Simulation summary

When a neutral interstitial hydrogen atom in Zr5TaSi4 in P4/m (30-atom supercell, elemental reference states) is calculated with PBEsol, the E_f is -1.02 eV.
When a neutral antimony vacancy defect (site 4 of 6) in In3Ga4AsSb6 in Cm (42-atom supercell, elemental reference states) is calculated with vdW-DF-cx (remark: doubtful: it includes the strain energy of another functional's geometry), the E_f is 2.19 eV.